Computed values

pristine W(100), one impact of a neutral 15 eV He atom, incident along the normal, on a line that passes 0.19 Å from W 1.5 Å below the top and 0.21 Å from W 4.7 Å below the top, slab at 0 K, depths below the host's highest atom, negative above it; r2SCAN molecular dynamics (remark: one trajectory, not a mean); nearest-neighbor distance of the projectile at t = 0.5 fs: 3.52 Å; nearest-neighbor distance of the projectile at t = 2.9 fs: 3.02 Å; nearest-neighbor distance of the projectile at t = 5.4 fs: 2.60 Å; nearest-neighbor distance of the projectile at t = 7.9 fs: 2.28 Å; nearest-neighbor distance of the projectile at t = 10.6 fs: 1.74 Å; nearest-neighbor distance of the projectile at t = 14.2 fs: 1.14 Å
(0001)-oriented graphite, one impact of a neutral 36 eV Ar atom, normal incidence, impact parameters 0.70 and 0.72 Å to two top-layer C atoms, slab at 0 K, depth measured from the topmost host atom, positive inward; r2SCAN molecular dynamics (remark: one trajectory, not a mean); nearest-neighbor distance of the projectile at t = 1 fs: 3.39 Å; nearest-neighbor distance of the projectile at t = 5.9 fs: 2.76 Å; nearest-neighbor distance of the projectile at t = 10.9 fs: 2.16 Å; nearest-neighbor distance of the projectile at t = 16.4 fs: 1.67 Å; nearest-neighbor distance of the projectile at t = 19 fs: 1.57 Å; nearest-neighbor distance of the projectile at t = 25.4 fs: 1.69 Å
F-terminated Si(100)-(2×1) (one F per dimer atom), one impact of a neutral 15 eV Ar atom, incident along the normal, aimed at a point 0.1 Å from the highest atom, which is F, on a line that passes 0.11 Å from F 1.5 Å above the top and 0.60 Å from Si at the top, slab at 0 K, depths below the host's highest atom, negative above it; r2SCAN molecular dynamics (remark: one trajectory, not a mean); nearest-neighbor distance of the projectile at t = 111.6 fs: 3.23 Å; nearest-neighbor distance of the projectile at t = 153.6 fs: 2.95 Å; nearest-neighbor distance of the projectile at t = 237.6 fs: 3.01 Å; nearest-neighbor distance of the projectile at t = 279.6 fs: 2.67 Å; nearest-neighbor distance of the projectile at t = 321.6 fs: 2.93 Å; nearest-neighbor distance of the projectile at t = 399.6 fs: 3.55 Å
amorphous SiO₂ with a free OH surface concentration of 1.4 × 10¹⁴ cm⁻², one impact of a neutral 35 eV Ar atom, incident along the normal, aimed at a point 0.1 Å from the highest Si atom, on a line that passes 1.28 Å from O at the top and 1.96 Å from H 0.1 Å above the top, slab at 0 K, depths below the host's highest atom, negative above it; r2SCAN molecular dynamics (remark: one trajectory, not a mean; a learned potential made the glass); nearest-neighbor distance of the projectile at t = 1 fs: 3.33 Å; nearest-neighbor distance of the projectile at t = 6 fs: 2.74 Å; nearest-neighbor distance of the projectile at t = 11 fs: 2.20 Å; nearest-neighbor distance of the projectile at t = 16.3 fs: 1.83 Å; nearest-neighbor distance of the projectile at t = 22.5 fs: 1.55 Å; nearest-neighbor distance of the projectile at t = 24 fs: 1.50 Å